Relaxed structures from a DFT study of interstitial O at the Si core of the Frank partial of vacancy type in SiC (P63mc)

They can include metastable forms and reference structures, such as a clean host or a free molecule. Learned potentials proposed many of the starting structures, and made any amorphous part.

The defect in the perfect supercell (C384OSi384, charge -1), relaxed in r2SCAN:
769
Lattice="15.992 -20.1532 0 15.992 20.1532 0 0 0 12.3107" pbc="T T T"
C 21.324 -13.227 0.001
Si 19.547 -12.595 -0.001
C 19.546 -10.701 0
Si 21.323 -10.079 0.003
C 10.661 -8.191 -0.001
C 15.991 -8.19 0.002
C 21.321 -8.19 0.007
Si 7.108 -7.559 -0.001
Si 12.438 -7.559 0
Si 17.767 -7.559 0.004
Si 23.097 -7.56 0.011
C 7.108 -5.665 0
C 12.437 -5.665 0.003
C 17.765 -5.665 0.008
C 23.095 -5.666 0.017
Si 10.661 -5.041 0.001
Si 15.989 -5.041 0.005
Si 21.318 -5.041 0.013
Si 26.653 -5.043 0.021
C 10.663 -3.152 0
C 15.99 -3.152 0.004
C 21.317 -3.153 0.01
C 26.665 -3.156 0.032
Si 14.214 -2.521 0.002
Si 19.542 -2.521 0.007
Si 24.877 -2.523 0.017
C 14.217 -0.626 -0.001
C 19.546 -0.626 0.003
C 24.881 -0.63 0.005
Si 15.993 -0.002 0.001
Si 21.323 -0.003 0.005
Si 26.666 -0.015 0.009
C 10.664 1.886 -0.001
C 15.993 1.886 0.002
C 21.323 1.886 0.003
C 26.66 1.877 0
Si 12.44 2.517 0.001
Si 17.77 2.518 0.003
Si 23.101 2.516 0.003
C 7.11 4.413 0.001
C 12.439 4.412 0.004
C 17.769 4.412 0.004
C 23.1 4.411 0.002
Si 5.334 5.039 -0.001
Si 10.663 5.035 0.003
Si 15.993 5.036 0.004
Si 21.323 5.035 0.003
C 10.662 6.924 0.004
C 15.993 6.925 0.003
C 21.323 6.924 0.001
Si 8.885 7.555 0.003
Si 14.216 7.555 0.004
Si 19.547 7.556 0.002
Si 24.878 7.554 -0.001
C 8.885 9.45 0.005
C 14.216 9.45 0.006
C 19.547 9.451 0
Si 10.662 10.073 0.007
Si 15.993 10.074 0.002
Si 21.324 10.074 -0.001
C 10.661 11.962 0.012
C 15.992 11.963 0.002
C 21.323 11.963 -0.001
Si 12.437 12.592 0.007
Si 17.77 12.596 -0.001
C 12.441 14.492 0.012
O 29.649 -2.369 1.024
Si 15.105 -17.643 1.523
C 15.104 -15.744 1.532
Si 13.328 -15.12 1.533
Si 18.662 -15.111 1.537
C 13.328 -13.23 1.535
C 18.66 -13.224 1.539
Si 11.551 -12.6 1.536
Si 16.881 -12.596 1.537
C 11.551 -10.704 1.536
C 16.881 -10.702 1.537
C 22.211 -10.703 1.541
Si 7.997 -10.08 1.537
Si 13.327 -10.079 1.536
Si 18.657 -10.078 1.539
C 7.996 -8.191 1.538
C 13.326 -8.191 1.539
C 18.655 -8.19 1.543
C 23.985 -8.192 1.549
Si 9.773 -7.56 1.538
Si 15.102 -7.559 1.541
Si 20.432 -7.559 1.546
C 9.772 -5.665 1.54
C 15.101 -5.665 1.544
Si 7.996 -5.04 1.538
Si 13.325 -5.041 1.542
Si 18.654 -5.041 1.547
C 7.999 -3.152 1.536
C 13.327 -3.152 1.54
C 18.653 -3.152 1.545
C 2.654 -3.145 1.528
Si 6.223 -2.52 1.533
Si 11.551 -2.521 1.538
Si 16.878 -2.521 1.543
Si 22.203 -2.523 1.549
C 0.885 -0.611 1.507
C 6.225 -0.625 1.53
C 11.553 -0.626 1.536
C 16.881 -0.626 1.54
C 22.21 -0.628 1.543
Si 29.355 -0.099 1.475
Si 2.669 0.002 1.523
Si 8.001 -0.002 1.533
Si 13.329 -0.003 1.538
Si 18.657 -0.002 1.542
Si 23.989 -0.006 1.545
C 29.329 1.842 1.516
C 2.672 1.892 1.528
C 8 1.887 1.536
C 13.329 1.886 1.54
C 18.658 1.886 1.542
C 23.989 1.883 1.54
Si 4.448 2.52 1.534
Si 9.776 2.517 1.538
Si 15.105 2.517 1.541
Si 20.435 2.517 1.542
Si 25.769 2.511 1.537
C 4.446 4.415 1.538
C 9.774 4.412 1.542
C 15.104 4.412 1.543
C 20.434 4.412 1.542
C 25.765 4.407 1.537
Si 7.997 5.035 1.54
Si 13.327 5.035 1.543
Si 18.658 5.036 1.542
Si 23.989 5.033 1.54
C 7.996 6.923 1.541
C 13.327 6.924 1.543
C 18.658 6.925 1.541
C 23.989 6.923 1.538
Si 6.22 7.556 1.54
Si 11.55 7.554 1.543
Si 16.881 7.556 1.542
Si 22.213 7.555 1.539
C 11.55 9.449 1.545
C 22.213 9.45 1.537
C 16.881 9.451 1.541
Si 7.995 10.072 1.544
Si 13.326 10.074 1.545
Si 18.658 10.075 1.539
C 18.656 11.964 1.539
Si 15.104 12.594 1.54
Si 20.433 12.596 1.538
C 15.098 14.496 1.534
C 20.43 14.492 1.537
Si 18.651 15.118 1.535
Si 16.862 17.649 1.514
Si 25.761 -7.564 1.553
C 20.43 -5.665 1.551
C 25.76 -5.669 1.561
Si 23.981 -5.042 1.557
C 23.977 -3.154 1.557
C 27.539 -0.667 1.551
C 13.322 11.966 1.552
Si 13.294 15.038 1.596
Si 27.408 -2.562 1.663
C 29.096 -3.303 1.917
C 15.991 -18.274 3.064
Si 17.769 -17.638 3.067
C 17.769 -15.742 3.072
Si 15.992 -15.119 3.071
C 10.663 -13.233 3.075
C 15.993 -13.229 3.074
C 21.324 -13.228 3.078
Si 14.216 -12.599 3.073
Si 19.547 -12.596 3.077
C 8.886 -10.705 3.075
C 14.216 -10.703 3.074
C 19.546 -10.702 3.078
Si 10.662 -10.08 3.075
Si 15.992 -10.079 3.076
Si 21.322 -10.079 3.081
C 10.661 -8.191 3.076
C 15.991 -8.19 3.079
C 21.32 -8.191 3.085
Si 7.107 -7.559 3.076
Si 12.438 -7.559 3.078
Si 17.767 -7.559 3.082
Si 23.096 -7.561 3.089
C 7.106 -5.664 3.076
C 12.437 -5.665 3.08
C 17.766 -5.664 3.086
C 23.092 -5.667 3.096
Si 26.621 -5.059 3.122
Si 5.329 -5.039 3.075
Si 10.661 -5.041 3.078
Si 15.989 -5.041 3.083
Si 21.316 -5.041 3.091
C 5.33 -3.15 3.07
C 10.663 -3.152 3.077
C 15.99 -3.152 3.082
C 21.314 -3.152 3.09
Si 3.551 -2.518 3.064
Si 8.887 -2.521 3.074
Si 14.215 -2.521 3.079
Si 19.54 -2.521 3.085
Si 24.818 -2.525 3.126
C 30.201 -0.663 3.08
C 3.557 -0.624 3.062
C 8.889 -0.626 3.071
C 14.217 -0.626 3.077
C 19.544 -0.626 3.081
C 24.868 -0.63 3.088
Si 5.335 -0.001 3.067
Si 10.665 -0.002 3.075
Si 15.993 -0.002 3.079
Si 21.321 -0.003 3.083
Si 26.655 -0.011 3.081
C 5.335 1.887 3.072
C 10.665 1.886 3.077
C 15.993 1.886 3.08
C 21.323 1.886 3.081
C 26.655 1.878 3.075
Si 7.111 2.517 3.075
Si 12.441 2.517 3.079
Si 17.77 2.517 3.081
Si 23.1 2.515 3.079
Si 28.44 2.496 3.054
C 7.109 4.412 3.079
C 12.439 4.411 3.082
C 17.769 4.412 3.082
C 23.099 4.41 3.079
C 28.433 4.4 3.068
Si 5.333 5.037 3.077
Si 10.662 5.035 3.081
Si 15.993 5.036 3.082
Si 21.323 5.035 3.08
Si 26.657 5.029 3.074
C 10.662 6.923 3.082
C 15.993 6.925 3.081
C 21.323 6.924 3.079
Si 8.884 7.552 3.081
Si 14.216 7.554 3.082
Si 19.547 7.556 3.079
Si 24.878 7.553 3.076
C 8.881 9.445 3.083
C 14.216 9.449 3.083
C 19.547 9.451 3.077
Si 10.657 10.066 3.086
Si 15.992 10.075 3.08
Si 21.324 10.075 3.076
C 10.649 11.95 3.094
C 15.989 11.965 3.08
C 21.322 11.964 3.076
Si 12.424 12.571 3.106
Si 17.767 12.596 3.078
C 12.405 14.452 3.134
C 17.762 14.49 3.075
Si 15.982 15.113 3.077
C 15.966 17 3.064
Si 15.983 20.139 3.059
C 26.549 -3.177 3.177
Si 14.177 17.593 3.241
Si 15.104 -17.639 4.603
C 15.104 -15.743 4.61
Si 13.326 -15.122 4.606
Si 18.658 -15.117 4.612
C 13.327 -13.231 4.611
C 18.658 -13.228 4.614
Si 11.551 -12.6 4.613
Si 16.881 -12.598 4.612
C 11.551 -10.704 4.613
C 16.881 -10.703 4.614
C 22.209 -10.705 4.619
Si 7.997 -10.08 4.614
Si 13.327 -10.079 4.613
Si 18.657 -10.078 4.617
C 7.996 -8.191 4.614
C 13.326 -8.191 4.616
C 18.655 -8.19 4.621
C 23.979 -8.197 4.629
Si 9.773 -7.56 4.615
Si 15.102 -7.559 4.618
Si 20.431 -7.56 4.624
Si 25.754 -7.571 4.637
C 9.773 -5.665 4.617
C 15.102 -5.665 4.621
C 20.429 -5.665 4.63
Si 7.996 -5.04 4.615
Si 13.326 -5.041 4.619
Si 18.653 -5.04 4.625
Si 23.969 -5.045 4.643
C 2.663 -3.151 4.604
C 7.999 -3.152 4.612
C 13.327 -3.152 4.618
C 18.652 -3.152 4.625
Si 6.222 -2.52 4.607
Si 11.552 -2.521 4.615
Si 16.878 -2.521 4.621
Si 22.186 -2.522 4.639
C 0.893 -0.628 4.596
C 6.225 -0.626 4.605
C 11.554 -0.626 4.613
C 16.88 -0.626 4.618
C 22.205 -0.627 4.624
C 27.537 -0.635 4.624
Si 2.668 -0.001 4.601
Si 8.001 -0.002 4.609
Si 13.329 -0.003 4.616
Si 18.657 -0.002 4.62
Si 23.983 -0.002 4.624
Si 29.315 -0.007 4.603
C 2.668 1.887 4.606
C 8 1.886 4.613
C 13.329 1.886 4.617
C 18.658 1.886 4.62
C 23.987 1.886 4.619
C 29.319 1.882 4.605
Si 4.445 2.518 4.61
Si 9.776 2.517 4.616
Si 15.105 2.517 4.619
Si 20.435 2.517 4.62
Si 25.766 2.514 4.613
C 4.443 4.412 4.615
C 9.774 4.411 4.62
C 15.104 4.412 4.621
C 20.434 4.412 4.62
C 25.765 4.409 4.614
Si 7.997 5.035 4.618
Si 13.328 5.035 4.62
Si 18.658 5.036 4.62
Si 23.989 5.034 4.617
C 7.996 6.923 4.62
C 13.328 6.923 4.621
C 18.658 6.925 4.618
C 23.989 6.923 4.616
Si 6.219 7.554 4.618
Si 11.55 7.552 4.622
Si 16.881 7.556 4.619
Si 22.212 7.555 4.617
C 11.549 9.445 4.624
C 22.212 9.45 4.614
C 16.881 9.451 4.618
Si 7.993 10.069 4.622
Si 13.327 10.066 4.626
Si 18.658 10.075 4.616
C 13.325 11.95 4.634
C 18.657 11.964 4.616
Si 15.099 12.591 4.622
Si 20.434 12.595 4.615
C 15.093 14.486 4.621
C 20.432 14.49 4.614
Si 18.654 15.113 4.612
Si 16.877 17.632 4.601
C 25.741 -5.681 4.654
C 23.945 -3.157 4.657
C 29.288 -3.177 4.739
Si 27.512 -2.532 4.669
Si 13.309 15.095 4.66
C 15.995 -18.266 6.142
Si 17.772 -17.634 6.145
Si 15.992 -15.116 6.148
Si 14.216 -12.597 6.149
C 5.336 -3.151 6.146
Si 3.561 -2.519 6.14
Si 8.889 -2.521 6.15
C 3.563 -0.625 6.137
C 8.891 -0.626 6.148
C 30.211 -0.626 6.14
Si 0.004 -0.001 6.136
Si 5.338 -0.001 6.143
C 5.335 1.887 6.148
Si 28.429 2.519 6.141
C 28.429 4.414 6.147
C 15.993 17.003 6.147
C 17.77 -15.74 6.151
C 10.661 -13.229 6.153
C 15.993 -13.227 6.151
C 21.323 -13.229 6.156
Si 19.546 -12.597 6.154
C 8.885 -10.703 6.152
C 14.216 -10.702 6.151
C 19.545 -10.703 6.155
Si 10.662 -10.079 6.152
Si 15.992 -10.078 6.153
Si 21.321 -10.08 6.158
C 10.662 -8.191 6.154
C 15.991 -8.19 6.157
C 21.318 -8.192 6.164
Si 7.108 -7.559 6.153
Si 12.438 -7.559 6.155
Si 17.767 -7.559 6.16
Si 23.093 -7.563 6.169
C 7.108 -5.665 6.154
C 12.438 -5.665 6.157
C 17.765 -5.664 6.164
C 23.086 -5.669 6.179
Si 5.332 -5.04 6.151
Si 10.662 -5.041 6.155
Si 15.989 -5.04 6.161
Si 21.312 -5.041 6.172
Si 26.639 -5.049 6.186
C 10.664 -3.152 6.153
C 15.99 -3.152 6.16
C 21.306 -3.153 6.176
C 26.629 -3.16 6.199
Si 14.214 -2.521 6.157
Si 19.536 -2.521 6.167
Si 24.857 -2.524 6.182
C 14.217 -0.626 6.155
C 19.543 -0.626 6.16
C 24.872 -0.629 6.163
Si 10.666 -0.002 6.152
Si 15.993 -0.002 6.157
Si 21.32 -0.002 6.162
Si 26.65 -0.004 6.159
C 10.665 1.886 6.154
C 15.993 1.886 6.158
C 21.322 1.887 6.159
C 26.652 1.885 6.153
Si 7.112 2.518 6.152
Si 12.441 2.517 6.156
Si 17.77 2.517 6.159
Si 23.099 2.517 6.158
C 7.109 4.412 6.156
C 12.44 4.411 6.159
C 17.77 4.412 6.159
C 23.099 4.412 6.157
Si 5.332 5.037 6.154
Si 10.663 5.035 6.159
Si 15.993 5.035 6.159
Si 21.323 5.036 6.158
Si 26.653 5.036 6.152
C 10.662 6.922 6.16
C 15.994 6.923 6.159
C 21.323 6.925 6.156
Si 8.885 7.553 6.159
Si 14.217 7.553 6.16
Si 19.547 7.556 6.157
Si 24.877 7.555 6.154
C 8.883 9.446 6.16
C 14.217 9.445 6.162
C 19.547 9.451 6.154
Si 10.66 10.068 6.164
Si 15.993 10.073 6.158
Si 21.324 10.074 6.153
C 10.655 11.953 6.171
C 15.991 11.962 6.159
C 21.323 11.963 6.153
Si 12.431 12.582 6.174
Si 17.768 12.595 6.155
C 12.422 14.471 6.188
C 17.767 14.49 6.154
Si 15.99 15.114 6.156
Si 14.212 17.632 6.196
Si 15.105 -17.63 7.68
C 15.104 -15.736 7.687
Si 13.326 -15.11 7.684
Si 18.659 -15.115 7.69
C 13.327 -13.224 7.688
C 18.658 -13.226 7.692
Si 11.549 -12.596 7.691
Si 16.881 -12.595 7.69
C 11.55 -10.702 7.691
C 16.881 -10.701 7.691
C 22.211 -10.703 7.696
Si 7.997 -10.079 7.691
Si 13.327 -10.079 7.691
Si 18.657 -10.078 7.694
C 7.997 -8.191 7.692
C 13.326 -8.19 7.694
C 18.654 -8.19 7.698
C 23.984 -8.193 7.706
Si 9.774 -7.56 7.693
Si 15.102 -7.559 7.696
Si 20.43 -7.56 7.703
Si 25.76 -7.563 7.711
C 9.774 -5.665 7.694
C 15.101 -5.665 7.699
C 20.427 -5.666 7.709
C 25.756 -5.668 7.724
Si 7.998 -5.041 7.692
Si 13.325 -5.041 7.697
Si 18.651 -5.041 7.704
Si 23.979 -5.043 7.716
C 8.004 -3.153 7.688
C 13.326 -3.152 7.696
C 18.65 -3.152 7.705
C 23.978 -3.154 7.721
C 29.311 -3.159 7.702
C 2.68 -3.15 7.68
Si 6.23 -2.52 7.682
Si 11.551 -2.521 7.693
Si 16.876 -2.521 7.7
Si 22.203 -2.522 7.711
Si 27.535 -2.522 7.719
C 0.904 -0.623 7.668
C 6.231 -0.625 7.68
C 11.553 -0.626 7.691
C 16.88 -0.626 7.696
C 22.21 -0.627 7.701
C 27.545 -0.626 7.695
Si 2.679 0.002 7.675
Si 8.004 -0.002 7.686
Si 13.329 -0.003 7.693
Si 18.657 -0.002 7.699
Si 23.987 -0.003 7.702
Si 29.321 0.009 7.666
C 2.672 1.89 7.683
C 8.002 1.887 7.69
C 13.329 1.886 7.695
C 18.658 1.887 7.698
C 23.987 1.886 7.697
C 29.318 1.897 7.678
Si 4.448 2.52 7.687
Si 9.777 2.517 7.693
Si 15.105 2.517 7.697
Si 20.435 2.518 7.698
Si 25.763 2.518 7.692
C 4.445 4.414 7.693
C 9.775 4.412 7.697
C 15.104 4.412 7.698
C 20.434 4.412 7.698
C 25.763 4.413 7.692
Si 7.998 5.036 7.695
Si 13.328 5.035 7.699
Si 18.658 5.036 7.698
Si 23.987 5.036 7.695
C 7.997 6.924 7.697
C 13.328 6.923 7.699
C 18.658 6.925 7.696
C 23.988 6.925 7.694
Si 6.22 7.556 7.695
Si 11.551 7.553 7.699
Si 16.882 7.555 7.697
Si 22.212 7.555 7.694
C 11.551 9.447 7.701
C 16.882 9.45 7.696
C 22.212 9.45 7.692
Si 7.995 10.072 7.7
Si 13.328 10.07 7.701
Si 18.659 10.075 7.694
C 13.327 11.957 7.707
C 18.658 11.964 7.693
Si 15.102 12.593 7.698
Si 20.436 12.594 7.692
C 15.101 14.489 7.696
C 20.437 14.489 7.691
Si 13.32 15.107 7.712
Si 18.661 15.115 7.689
Si 16.898 17.636 7.671
C 16 -18.258 9.217
Si 17.778 -17.629 9.222
C 17.772 -15.735 9.229
Si 15.995 -15.109 9.225
C 10.659 -13.225 9.231
C 15.994 -13.223 9.228
C 21.324 -13.227 9.233
Si 14.215 -12.595 9.229
Si 19.547 -12.594 9.23
C 8.884 -10.702 9.23
C 14.215 -10.701 9.23
C 19.546 -10.701 9.232
Si 10.662 -10.079 9.23
Si 15.992 -10.078 9.231
Si 21.323 -10.079 9.236
C 10.661 -8.19 9.232
C 15.99 -8.19 9.235
C 21.32 -8.191 9.241
Si 7.109 -7.56 9.231
Si 12.438 -7.559 9.233
Si 17.766 -7.559 9.238
Si 23.096 -7.561 9.245
C 7.111 -5.666 9.231
C 12.437 -5.665 9.236
C 17.764 -5.665 9.242
Si 5.337 -5.041 9.229
Si 10.661 -5.041 9.234
Si 15.989 -5.041 9.239
Si 21.317 -5.041 9.248
C 5.35 -3.153 9.22
C 10.663 -3.152 9.232
C 15.989 -3.152 9.238
C 21.317 -3.153 9.248
Si 3.583 -2.517 9.21
Si 8.888 -2.521 9.229
Si 14.214 -2.521 9.235
Si 19.541 -2.521 9.242
C 3.577 -0.622 9.209
C 8.89 -0.626 9.227
C 14.216 -0.626 9.233
C 19.545 -0.626 9.237
C 24.881 -0.626 9.24
C 30.222 -0.614 9.183
Si 0.018 0.008 9.202
Si 5.347 0.001 9.218
Si 10.665 -0.002 9.23
Si 15.992 -0.002 9.235
Si 21.323 -0.003 9.239
Si 26.659 0 9.236
C 5.34 1.89 9.225
C 10.665 1.886 9.232
C 15.993 1.886 9.236
C 21.323 1.886 9.237
C 26.655 1.89 9.229
Si 7.115 2.519 9.229
Si 12.441 2.517 9.234
Si 17.77 2.518 9.236
Si 23.101 2.517 9.236
Si 28.425 2.543 9.21
C 7.111 4.413 9.234
C 12.439 4.411 9.237
C 17.769 4.412 9.237
C 23.1 4.412 9.235
C 28.426 4.429 9.22
Si 5.335 5.039 9.231
Si 10.663 5.035 9.236
Si 15.993 5.036 9.237
Si 21.323 5.036 9.236
Si 26.65 5.041 9.229
C 10.662 6.923 9.238
C 15.993 6.924 9.236
C 21.323 6.925 9.234
Si 8.886 7.555 9.236
Si 14.217 7.554 9.238
Si 19.547 7.556 9.235
Si 24.876 7.557 9.232
C 8.885 9.449 9.238
C 14.218 9.448 9.239
C 19.547 9.451 9.232
Si 10.662 10.072 9.24
Si 15.994 10.074 9.235
Si 21.324 10.074 9.231
C 10.66 11.96 9.246
C 15.993 11.963 9.235
C 21.324 11.962 9.231
Si 12.437 12.592 9.245
Si 17.771 12.595 9.232
C 17.773 14.491 9.229
Si 15.998 15.118 9.226
C 16.012 17.011 9.206
Si 14.227 17.641 9.175
C 23.093 -5.667 9.253
Si 26.652 -5.039 9.258
C 26.658 -3.149 9.268
Si 24.878 -2.521 9.254
C 12.436 14.486 9.253
C 2.711 -3.153 10.744
C 29.347 -3.147 10.703
C 0.935 -0.613 10.728
Si 2.697 0.009 10.745
Si 29.335 0.068 10.696
C 29.317 1.935 10.734
Si 16.955 17.642 10.715
Si 15.112 -17.614 10.753
C 15.107 -15.726 10.762
Si 13.326 -15.114 10.765
Si 18.664 -15.108 10.766
C 13.326 -13.226 10.768
C 18.66 -13.222 10.768
Si 11.55 -12.597 10.77
Si 16.882 -12.595 10.769
C 11.55 -10.702 10.769
C 16.881 -10.701 10.77
C 22.212 -10.703 10.774
Si 7.997 -10.079 10.77
Si 13.327 -10.079 10.77
Si 18.657 -10.078 10.772
C 7.997 -8.191 10.771
C 13.326 -8.19 10.772
C 18.655 -8.19 10.776
C 23.987 -8.192 10.782
Si 9.773 -7.56 10.771
Si 15.102 -7.559 10.774
Si 20.431 -7.56 10.78
Si 25.763 -7.56 10.785
C 9.773 -5.665 10.773
C 15.101 -5.665 10.777
C 20.429 -5.666 10.785
C 25.762 -5.667 10.794
Si 7.997 -5.041 10.771
Si 13.325 -5.041 10.775
Si 18.653 -5.041 10.781
Si 23.985 -5.042 10.79
C 8.001 -3.152 10.769
C 13.326 -3.152 10.774
C 18.653 -3.152 10.78
C 23.987 -3.154 10.791
Si 6.226 -2.52 10.765
Si 11.551 -2.521 10.771
Si 16.878 -2.521 10.776
Si 22.209 -2.522 10.785
Si 27.567 -2.506 10.798
C 6.227 -0.625 10.762
C 11.553 -0.626 10.769
C 16.881 -0.626 10.773
C 22.213 -0.627 10.777
C 27.567 -0.613 10.772
Si 8.002 -0.002 10.766
Si 13.329 -0.002 10.771
Si 18.657 -0.002 10.775
Si 23.991 -0.004 10.779
C 2.681 1.898 10.759
C 8.001 1.887 10.768
C 13.329 1.886 10.773
C 18.658 1.886 10.775
C 23.99 1.885 10.775
Si 4.454 2.524 10.763
Si 9.777 2.518 10.771
Si 15.105 2.517 10.774
Si 20.435 2.517 10.776
Si 25.769 2.514 10.773
C 4.448 4.417 10.769
C 9.775 4.412 10.775
C 15.104 4.412 10.776
C 20.434 4.412 10.775
C 25.766 4.41 10.771
Si 7.998 5.037 10.773
Si 13.327 5.035 10.776
Si 18.658 5.036 10.775
Si 23.989 5.035 10.773
C 7.997 6.925 10.775
C 13.328 6.924 10.777
C 18.658 6.925 10.774
C 23.989 6.924 10.772
Si 6.22 7.556 10.773
Si 11.551 7.554 10.777
Si 16.882 7.556 10.775
Si 22.212 7.555 10.772
C 11.551 9.449 10.778
C 16.882 9.45 10.774
C 22.212 9.45 10.77
Si 7.996 10.073 10.777
Si 13.328 10.072 10.777
Si 18.659 10.075 10.772
C 13.328 11.961 10.781
C 18.659 11.964 10.771
Si 15.105 12.594 10.773
Si 20.437 12.593 10.77
C 15.108 14.489 10.766
C 20.44 14.487 10.769
Si 13.339 15.118 10.779
Si 18.667 15.112 10.765
Si 14.433 17.812 11.951
C 30.307 -0.48 12.142
C 16.065 17.009 12.234
C 16.026 -18.218 12.289
Si 17.792 -17.609 12.299
C 17.781 -15.723 12.306
Si 15.996 -15.114 12.306
C 10.662 -13.23 12.309
C 15.994 -13.225 12.308
Si 14.216 -12.597 12.307
C 8.886 -10.704 12.308
C 14.216 -10.702 12.308
Si 10.662 -10.079 12.308
Si 15.992 -10.078 12.309
Si 5.332 -5.04 12.309
C 5.336 -3.151 12.306
Si 3.562 -2.517 12.301
Si 8.887 -2.521 12.308
C 3.563 -0.622 12.295
C 8.889 -0.626 12.305
Si 5.339 0 12.301
Si 10.665 -0.002 12.308
Si 0.063 0.069 12.253
C 5.337 1.889 12.304
Si 7.113 2.519 12.308
Si 28.439 2.509 12.302
C 28.433 4.409 12.306
Si 26.656 5.033 12.309
C 17.769 14.492 12.306
Si 15.992 15.12 12.295
